Calculated properties

β-Si3N4 (P63/m), C on Si's site next to a vacancy of N, charge +3, Cs symmetry, local vibrational mode: the highest of 2, mainly a stretch of N-C
functional: HSE06 at r2SCAN's lattice
harmonic wavenumber: 1320 cm-1

GaN, Si_Ga defect, charge +1, C3v symmetry, local vibrational mode: the highest of 5, 2-fold degenerate
functional: RPBE at r2SCAN's lattice
remark: may lie within the host's longitudinal optical band
harmonic wavenumber: 777 cm-1

hydroxylated monoclinic HfO2(-111), with 2.3 terminal OH and 2.3 bridging OH per nm², band of the bend of OH bonded to two Hf (the higher in wavenumber of 2 such; one mode per cell) at the reacting site before the step OH* + aniline → NHPh* + H2O, 1.3 nm² cell
functional: r2SCAN+rVV10
remark: such values missed their lab check in r2SCAN+rVV10
harmonic wavenumber: 1088 cm-1
harmonic wavenumber with D in place of H: 789 cm-1

otherwise hydrogen-saturated 2×1 silicon (001) surface, band of the Ge-Si stretch of SiH3 bonded to Ge (one mode per cell) at the reacting site after the step SiH3CH3(g) → SiH3* + CH3* (at neighbouring atoms of two dimers in one row (bare Ge and bare Ge)), lateral cell size 2.4 nm²
functional: PBEsol
remark: the product may have lower forms
harmonic wavenumber: 341 cm-1

α-cristobalite SiO2(101) with 4.9 single silanols per nm², band of the Si-O stretch of OH bonded to Si (mixed with the motion of the slab's own bonds; the lower in wavenumber of 2 such; one mode per cell) at the reacting site before the step O-Hf(C5H5)(NMe2)2* → O-HfH(C5H5)(NMe2)* + MeN=CH2 (earlier: HfCp(NMe2)3 binds at O-H and loses NMe2 as HNMe2), 1.6 nm² cell
functional: PBEsol
remark: such values missed their lab check in r2SCAN+rVV10
harmonic wavenumber: 894 cm-1

MgO, (B_Mg + B_Mg) complex, charge 0, C2 symmetry, local vibrational mode: the 2nd highest of 6, shared by the defect's B and B
functional: RPBE at r2SCAN's lattice
remark: its lab check passed, but had no case like this; the structure may be metastable in r2SCAN
harmonic wavenumber: 880 cm-1

hexagonal La2O3, H_i defect, charge +1, Cs symmetry, local vibrational mode: the highest of 3, mainly a stretch of O-H
functional: PBEsol at r2SCAN's lattice
remark: the structure may be metastable in r2SCAN; rough, as the stretch pulls hard on its neighbours
harmonic wavenumber: 3231 cm-1

zinc-blende SiGe (F-43m), Sn on Ge's site next to interstitial H, an ordered alloy, charge -1, C3v symmetry, local vibrational mode: the 2nd highest of 4, a bend or wag of H across its bond to Si, 2-fold degenerate
functional: PBEsol at r2SCAN's lattice
remark: the cell may be too small
harmonic wavenumber (64-site cell, one k-point): 759 cm-1

gaseous ZrOBr, name: bromooxozirconium
functional: ωB97X-D3(BJ)
harmonic wavenumber (mode 1 of 3 in ascending order): 150 cm-1
harmonic wavenumber (mode 2 of 3 in ascending order): 294 cm-1
harmonic wavenumber (mode 3 of 3 in ascending order): 1001 cm-1

2H-MoS2, (Ti_Mo + C_S) complex, 2H polytype, at the measured lattice, charge -1, Cs symmetry, local vibrational mode: the 3rd highest of 3
functional: RPBE
remark: may lie within the host's longitudinal optical band
harmonic wavenumber: 489 cm-1

Ge(110) surface with all other sites capped by H, band of the symmetric P-H stretch of PH2 bonded to Ge (one mode per cell) at the reacting site after the step PH3(g) → PH2* + H* (at two bonded surface atoms (bare Ge and bare Ge)), lateral cell size 1.4 nm²
functional: PBEsol
remark: the product may have lower forms
harmonic wavenumber: 2260 cm-1

pristine Ru(0001), band of the B-F stretch of F bonded to B and Ru (one mode per cell) at the reacting site before the step F* + BF2* → BF3 (earlier: BF3 dissociates at its bond to F), lateral cell size 1.0 nm²
functional: PBEsol
remark: such values missed their lab check in r2SCAN+rVV10
harmonic wavenumber: 965 cm-1

gaseous TaO2F⁻, doublet, anion of: fluorodioxotantalum
functional: ωB97X-D3(BJ)
harmonic wavenumber (mode 1 of 6 in ascending order): 135 cm-1
harmonic wavenumber (mode 2 of 6 in ascending order): 203 cm-1
harmonic wavenumber (mode 3 of 6 in ascending order): 294 cm-1
harmonic wavenumber (mode 4 of 6 in ascending order): 574 cm-1
harmonic wavenumber (mode 5 of 6 in ascending order): 882 cm-1
harmonic wavenumber (mode 6 of 6 in ascending order): 950 cm-1

beta-Ga2O3, (Cl_O + Be_Ga) complex, charge 0, at a 4-fold site of Ga and a 3-fold site of O, Cs symmetry, local vibrational mode: the 2nd highest of 2
functional: HSE06 at r2SCAN's lattice
remark: its lab check passed, but had no case like this; may lie within the host's longitudinal optical band
harmonic wavenumber: 827 cm-1

4H-SiC (P63mc), vanadium (V, which isn't a vacancy) on Si's site next to interstitial H, 4H polytype, charge 0, Cs symmetry, local vibrational mode: the 2nd highest of 3, a bend or wag of H across its bond to C
functional: RPBE at r2SCAN's lattice
harmonic wavenumber: 1358 cm-1

gaseous TeHF, name: fluorohydridotellurium
functional: ωB97X-D3(BJ)
harmonic wavenumber (mode 1 of 3 in ascending order): 628 cm-1
harmonic wavenumber (mode 2 of 3 in ascending order): 719 cm-1
harmonic wavenumber (mode 3 of 3 in ascending order): 2191 cm-1

HfZrO4 (Pc), interstitial N, polar orthorhombic phase, Hf and Zr in alternate (001) planes, charge 0, at a 3-fold site of O, C1 symmetry, local vibrational mode: the only one, mainly a stretch of O-N
functional: HSE06 at r2SCAN's lattice
remark: its lab check passed, but had no case like this
harmonic wavenumber: 1223 cm-1

fluorinated α-Al2O3(0001), with 15.3 bridging F per nm², band of the Al-F stretch of F bonded to two Al (mixed with the skeletal bend at Al bonded to three F and three O; motion of the slab's own bonds; 20 modes per cell), lateral cell size 1.4 nm²
functional: PBEsol
remark: such values missed their lab check in r2SCAN+rVV10
harmonic wavenumber (intensity-weighted mean): 636 cm-1

clean AlAs(110), band of the antisymmetric C-H stretch of CH3 bonded to C (6 modes per cell) at the reacting site after the step AsH2C(CH3)3(g) → AsHC(CH3)3* + H* (at two bonded surface atoms (bare Al and bare As)), lateral cell size 1.4 nm²
functional: r2SCAN+rVV10
remark: the product may have lower forms
harmonic wavenumber (intensity-weighted mean): 3064 cm-1
anharmonic wavenumber (Morse estimate): 2933 cm-1
harmonic wavenumber with D in place of H: 2268 cm-1